First-principles data

Pd2Bi (No. 36), on the lattice of Pd2Sb
functional: HSEsol
theoretical band gap: 0.00 eV
experiment: unstrained Pd2Bi (B8_1, P63/mmc): band gap 0 eV (a metal, no gap)

beta-PbO2 (No. 136), +1% biaxial strain in the (001) plane
functional: DFT-HSE06
theoretical band gap: 0.21 eV
experiment: unstrained PbO2 (β, P42/mnm): optical gap 1.7 eV

Ta2TiSiC4 (No. 156), P3m1 order with 30% unlike pairs
functional: DFT-PBEsol
theoretical band gap: 0.00 eV

Au3In2 (No. 164), -0.8% biaxial strain in the (10-10) plane
functional: DFT-HSE06
theoretical band gap: 0.00 eV

Na2AgTlF6 (No. 146)
functional: DFT-PBEsol
theoretical band gap: 0.78 eV

C4H10O (P1)
functional: HSE06+D3(BJ)
theoretical band gap: 7.51 eV

C20H14N2 (P-1), at 1 GPa
functional: rVV10
theoretical band gap: 1.86 eV

Ba3ZnP2O (No. 123), at 4.5 GPa
functional: PBEsol+U
theoretical band gap: 0.20 eV